SiF on Rh(100), supercell area of 1.16 nm² | rev-vdW-DF2 | adsorbate formation energy, averaged over all adsorbates at 13.8/nm², with respect to HF(g), SiH4(g) and H2(g): -3.01 eV
second transition state in the aqueous cleavage of the Mo-O bond of MoO2(OH)-OMoO2OH (a cluster model of MoO3) by acetic acid, 3 further explicit waters, etchant at 1 mol/L, a path on which the metal first binds the new group; at this point: Mo-O forms | B3LYP-D4/C-PCM | imaginary frequency magnitude: 67 cm^-1 | forming Mo–O bond distance: 2.788 Å | angle of the bond being formed to the leaving-group bond: 84 degrees
substitutional C_O in the TiN(001)-electrode/a-HfO2/TiN(001)-electrode stack, within the amorphous HfO2 layer, d = 8.3 Å from the electrode's outermost plane, interface 1, 3 Hf neighbours, 8.6×10¹³ cm^-2 | HSE06 (remark: one site in one model) | stable charge state for E_F at the electrode Fermi level: -2 e | number of electrons transferred from the defect to the electrode (Bader): -0.92 | distance from the C atom to its nearest bonded neighbour, Hf: 2.090 Å | Bader charge on C: -1.97 e
amorphous SiO2 with Si-CH3 at a density of 4.1 nm⁻², one impact of a neutral 15 eV Ar atom, perpendicular incidence, impact site 0.1 Å from the centre of the largest hollow among the top atoms, path missing O (1.7 Å below the top) by 1.83 Å and O (2.5 Å below the top) by 1.53 Å, slab temperature 0 K, depth origin at the host's highest atom, increasing downward | r2SCAN molecular dynamics (remark: the total energy wasn't well conserved; one trajectory, not a mean; a learned potential made the glass) | change in potential energy ΔU at t = 1.3 fs: -0.03 eV | change in potential energy ΔU at t = 8.8 fs: 0.02 eV | change in potential energy ΔU at t = 16.3 fs: 0.29 eV | change in potential energy ΔU at t = 23.8 fs: 1.01 eV | change in potential energy ΔU at t = 32.8 fs: 2.59 eV | change in potential energy ΔU at t = 41.8 fs: 3.91 eV
wolfram (space group Im-3m, #229), substitutional Y on the W site at the 1/2⟨111⟩ 71° mixed dislocation, slip vector 1/2⟨111⟩ on (110), line sense along ⟨111⟩, one defect per 8.2 Å of dislocation length | PBEsol | shortest interatomic distance to Y at the core: 2.79 Å | Löwdin charge on Y at the dislocation core: -0.30 e | core-centre distance of the minimum-energy site: 2.3 Å | excess Voronoi volume of its most stable site in the clean dislocation core: 13.0 %
monoclinic HfO2(001)/amorphous SiO2 stack, O atom (bonded to 3 Hf at 2.02 to 2.09 Å; 2.5 Å from the defect's centre; 3.3 Å into the monoclinic HfO2 from the interface) at an O vacancy (charge -2; 2.5 Å into the monoclinic HfO2 from the interface) in a stack | PBEsol ΔSCF on HSE06 geometries (remark: atoms' shifts narrowly missed their lab check; one small model of the interface) | defect-induced shift in the O 1s binding energy of the same atom: -0.56 eV | initial-state part of the defect-induced O 1s BE shift (same atom, with vs. without the defect): -0.43 eV | final-state relaxation contribution to the O 1s BE shift vs. the same atom with no defect: -0.13 eV
GaP (space group F-43m), recoiling Ga atom, bonded to 4 P, 144-atom cell at 0 K, kicked along [0.34 0.92 -1], 49° from pointing at a bonded neighbour, on a line that passes 1.0 Å from the Ga atom 3.7 Å ahead, one trajectory after a recoil of 11.9 eV | HSE06 on r2SCAN geometries (remark: not checked against measurements) | stored energy of the relaxed damage: 6.54 eV
amorphous In-Ga-O with In:Ga = 2:1, O atom (bonded to 4 In at 2.07 to 2.44 Å), quenched sample no. 6, free of defects | r2SCAN (remark: such values missed their lab check; a learned potential made the glass) | ¹⁷O quadrupolar coupling constant C_Q: 3.31 MHz | quadrupolar asymmetry parameter η_Q: 0.70
otherwise bare GaN(10-10) with its in-plane lattice constants changed by +1.5%, reaction H* + H* → H2(g) (recombinative desorption) at two bonded surface atoms (Ga-H and N-H), 1.35 nm² supercell | r2SCAN+rVV10 | R(H-H) in the transition-state geometry, new bond: 0.94 Å | TS bond length of the Ga–H bond that is cleaved: 1.88 Å | TS bond length of the N–H bond that is cleaved: 1.56 Å | lower bound on the imaginary mode frequency at the first-order saddle point: 1169 cm^-1
amorphous InGaZnO_x (In/Ga/Zn molar ratio 2/1/3), O atom (bonded to 2 In and 2 Zn; 3.29 Å from the defect) at an O vacancy holding one H (charge +1; as H on metal; the missing O was bonded to 2 In and 2 Zn; nearest metals Zn at 1.8 Å, In at 2.0 Å, In at 2.5 Å, Zn at 2.7 Å and In at 3.5 Å) | r2SCAN (remark: not checked against measurements; a learned potential made the glass; without the cell's charged background, about 0.2 eV higher per unit of positive charge; with the core hole its sign may differ) | initial-state ΔBE(O 1s) vs. the O mean in the defect-free film: 0.15 eV | defect-induced initial-state shift in the O 1s binding energy of the same atom: 0.15 eV
reaction Al(CH3)3* → Al(CH3)2* + CH3* on Al-terminated γ-TiAl(110) precovered with 17.5 F per nm², supercell area of 1.37 nm² | harmonic transition-state theory on r2SCAN+rVV10//rev-vdW-DF2 (remark: the same calculation in rev-vdW-DF2 missed its lab check on clean surfaces' barriers; the surface itself rearranges; an adsorbed state may be short-lived; the layer has a lower arrangement that the search missed; the barrier may be too high, as the path starts above the reactants' lowest state; the search may have missed a lower arrangement of the layer; may include a further rebuilding of the surface; the slab's lower magnetic state isn't used) | log10 of the forward rate constant in s⁻¹ at 200 °C: 5.4 | log10 of the forward rate constant in s⁻¹ at 300 °C: 6.6 | log10 of the forward rate constant in s⁻¹ at 400 °C: 7.4
amorphous Ga-Zn-O with Ga:Zn = 1:1, Zn atom (bonded to 6 O; 3.85 Å from the defect) at an O vacancy (charge +2; the missing O was bonded to 2 Ga and 2 Zn; nearest metals Ga at 1.9 Å, Zn at 2.2 Å, Zn at 2.3 Å, Ga at 3.3 Å and Zn at 3.6 Å) | r2SCAN (remark: not checked against measurements; a learned potential made the glass; includes a lasting rearrangement of the glass; without the cell's charged background, about 0.2 eV higher per unit of positive charge; with the core hole its sign may differ) | initial-state ΔBE(Zn 1s) vs. the Zn mean in the defect-free film: -0.43 eV | defect-induced initial-state shift in the Zn 1s binding energy of the same atom: 0.20 eV
fifth transition state in the aqueous cleavage of the Si-N bond of Si(NH2)2(OH)-N(SiH3)2 (a cluster model of silicon nitride) by H2F3⁻, 3 further explicit waters, etchant at 1 mol/L, associative path; at this point: H transfer | ωB97M-V/SMD//B3LYP-D4 | bond order (Wiberg) of the Si–N linkage to the departing fragment: 0.40 | intrinsic atomic orbital partial charge on the central silicon atom: 1.83 e | intrinsic atomic orbital (IAO) charge of the departing nitrogen: -1.11 e
carborundum (space group F-43m, #216), compressed along the [111] axis, cell otherwise free to relax | RPBE (remark: not checked against measurements) | ideal compressive strength σ_c (first local maximum in true stress): 115.8 GPa | compressive ε_eng at σ_peak: 24 %
zincblende SiGe, nickel substituting for silicon, an ordered alloy, charge +1, spin 1/2, about C3v symmetry, nucleus: Ge with 1 Ni at 2.31 Å and 3 Si at 2.41 Å, 2.31 Å from the atom with the most spin | PBEsol on HSE06 geometries (remark: sensitive to the k-mesh) | spin-up minus spin-down electron count in the atom's Voronoi cell: 0.137 electrons
Hf0.5Zr0.5O2 (polar orthorhombic, No. 29) doped with Sc and V on 9.38% and 9.38% of the cation sites respectively, fully relaxed, one Hf13Zr13Sc3V3O64 special quasirandom structure (SQS), single-domain, x_1 along the long axis and x_3 along P, with P referenced to fluorite | LDA (remark: not checked against measurements; uncertain, as one strain is very soft; functionals disagree widely) | piezoelectric strain constant d33: -3.6 pm/V
[WO2(OH)2(H2O)2](aq) + C7H6O3 ⇌ [WO(C7H4O3)(OH)2(H2O)](aq) + 2 H2O, ligand, in any protonation state: salicylate | ωB97M-V/SMD//B3LYP-D4 with 12 explicit outer waters plus a DLPNO-CCSD(T) correction found without them (remark: not checked against measurements, and ωB97M-V/SMD's mean absolute error on binding constants is 2.5 log units) | common logarithm of the reaction equilibrium constant at 25 °C: 0.8
BH2OC(CF3)(CHC(CF3)(O))* on Ir(100) | rev-vdW-DF2 (remark: a lower, chelated state may have been missed; some starts fell apart, so it may be short-lived) | d(O–C) in the adsorbate: 1.46 Å | length of the longest C-C bond within the adsorbed species: 1.57 Å | longest C–F bond in the adsorbed species: 1.36 Å
an extra Ag atom in silicon-rich hydrogenated amorphous silicon nitride (SiN:H) with 13% H, mean over cells' lowest sites | r2SCAN+rVV10 on r2SCAN geometries (remark: not checked against measurements; the glass is a bond-switching model) | transition level (+/-) above E_v: 1.09 eV
amorphous In-Zn-O with In:Zn = 1:5, 11 O atoms (those within 4 Å of the defect) at interstitial H (charge -1; as H on metal; nearest metals Zn at 1.7 Å, Zn at 1.7 Å, Zn at 2.1 Å, Zn at 2.6 Å and In at 3.1 Å) | r2SCAN (remark: not checked against measurements; a learned potential made the glass; usually not the lowest form at this charge; without the cell's charged background, about 0.2 eV higher per unit of positive charge) | mean O 1s binding energy shift in the initial-state approximation, relative to the same atoms without the defect: -0.11 eV
amorphous Ga-Zn-O with Ga:Zn = 1:5, Ga atom (bonded to 4 O; 3.63 Å from the defect) at an O vacancy (charge +2; the missing O was bonded to 2 Ga and 1 Zn; nearest metals Ga at 2.1 Å, Zn at 2.6 Å, Zn at 3.0 Å, Ga at 3.3 Å and Zn at 3.4 Å) | LAK on r2SCAN geometries (remark: such values missed their lab check; a learned potential made the glass) | ⁷¹Ga C_Q: -14.6 MHz
non-crystalline In2O3, O atom (bonded to 3 In; 2.58 Å from the defect) at an O vacancy holding one H (charge +1; as H on metal; the missing O was bonded to 4 In; nearest metals In at 2.3 Å, In at 2.4 Å, In at 2.5 Å, In at 2.5 Å and In at 3.0 Å) | r2SCAN (remark: such values missed their lab check; a learned potential made the glass) | ¹⁷O quadrupolar coupling constant C_Q: 4.63 MHz | quadrupolar asymmetry parameter η_Q: 0.53
added Ti atom in a-HfO2, charge state q = +1, electron chemical potential at midgap, average over the cells' most stable sites | r2SCAN+rVV10 on r2SCAN geometries (remark: not checked against measurements; a learned potential made the glass; an electronic state is unsure; the glass settled further in some cells; charge or spin leaves the guest in some cells) | solution energy relative to bulk Ti: -1.14 eV | E_sol vs. isolated Ti atom: -6.01 eV
fluorinated monoclinic ZrO2(001), with 7.5 bridging F per nm², etch step HCl(g) → Cl (on 1 Zr) + H (on 1 O) (HCl splitting its H-Cl bond, starting over Zr and O), cell area 1.07 nm² | RPBE//r2SCAN+rVV10 (remark: not checked against measurements) | E_ads = E(surface + reactant) − E(surface) − E(reactant): -0.05 eV | reaction energy from separated reactants to product: -0.47 eV
fluorinated (-111) surface of monoclinic HfO2 with 18.3 F atoms per nm², surface F atom (bonded to 2 Hf; 1.4 Å below the adsorbate-free surface's top heavy atom) beside intact adsorbed Ta(NMe2)5, adsorption density 0.76 nm⁻² | HSE06 ΔSCF on r2SCAN+rVV10 geometries (remark: its lab check passed, but had no case like this; the surface is metastable, as it has a lower form; a bond of the surface opens) | E_B(F 1s) (adsorbate-free surface E_vac = 0, calibrated to one experimental line): 693.17 eV
H/Si(111), reaction Cl(g) + H* → HCl(g) (abstraction by a radical) at a surface Si atom, cell area 1.15 nm² | HSE06-D3(BJ)//r2SCAN+rVV10 (remark: r2SCAN+rVV10 missed its lab check on barriers; a lower path may exist; a state is metallic, and so sensitive to the k-mesh; its electronic state is in doubt; other bonds change too; the surface has already gained unpaired spins) | ΔE‡ relative to the adsorbed reactants: 0.90 eV
otherwise clean InN(10-10), reaction GaCl3(g) + NH2* → NH(GaCl2)* + HCl(g) (exchange with a surface group; the two bonds swap partners) at a surface In atom, a neighbouring N bears H, 1.61 nm² cell | r2SCAN+rVV10 (remark: not checked against measurements; a lower path may exist; no saddle was found; the surface rearranged as it relaxed) | activation energy with respect to the adsorbed reactant: 3.98 eV
silicon (100) surface in the 2×1 reconstruction with one iodine atom at each end of every dimer, etch step (*Si)2(*SiI)SiI + H2O(g) → (*Si)2(*SiI)Si(OH) + HI(g) (H2O replacing I), cell area 1.18 nm² | HSE06-D3(BJ)//r2SCAN+rVV10 (remark: includes the strain of a crowded layer; its k-points omit Γ, so the gap may be too wide) | slab LUMO energy vs. vacuum after reaction, with any gas-phase product removed: -4.00 eV
otherwise clean (110)-oriented In0.5Ga0.5As surface, reaction H* + H* → H2(g) (recombinative desorption) at two bonded surface atoms (Ga-H and As-H), 1.46 nm² supercell | HSE06-D3(BJ)//r2SCAN+rVV10 (remark: r2SCAN+rVV10 missed its lab check on barriers; a higher saddle may lie on the way; one random arrangement of the alloy) | forward activation energy: 1.39 eV | activation energy of the reverse reaction starting from the adsorbed products: 1.36 eV
hydrogenated amorphous silicon carbonitride (SiCN:H) with 21% H (modelled as Si46N32C26H28), reaction Si-C + H2 → Si-H + H-C of one molecule with one Si-C bond, at one 2.03 Å bond picked for a low transition state, with the attacked Si bonded to 2 N and 2 C, and the leaving C to 4 Si at angles of 112°, 121° and 131° to the bond | PBE0-D3(BJ) on r2SCAN+rVV10 geometries (remark: not checked against measurements; the glass is a bond-switching model; this glass's gap and easiest reactions may be those of defects) | energy of the pre-reaction complex relative to the gas-phase molecule and the bare glass: -0.02 eV
Sn adatom on free-standing single-layer 1T-PtSe2 with a V_Pt monovacancy | rev-vdW-DF2 on r2SCAN+rVV10 geometries (remark: not checked against measurements; may not be converged; the atom pulls one of the sheet's from its place; a trap on the path costs more to leave; from below, a trap on the path costs more to leave; assumes that the spin changes freely; leaving the opening costs more) | crossing barrier from the upper face to the lower face, with the landed adatom as initial state: 1.06 eV | E_a for penetration of the sheet from below, from the landing site: 1.14 eV
NH-terminated TiN(111) (1 ML of NH on the sites of the next N layer), C atom (in C2H5Zn; bonded to 3 H and C) of the adsorbed product of the step N-H* + ZnEt2 → N-ZnEt* + C2H6, adsorption density 1.08 nm⁻² | PBEsol ΔSCF on r2SCAN+rVV10 geometries (remark: not checked against measurements; an idealized termination; the product may have lower forms; the hole is probably overscreened in this small cell) | C 1s core-level shift vs. C bonded to 3 H and C in gaseous DEZ (adsorbate-free surface work function added): -2.11 eV